Simulation summary

When orthorhombic HfZr4CN4 in #44 is calculated with PET-OMAD-S (machine-learned potential), the mean atomic volume is 11.9 A^3/atom.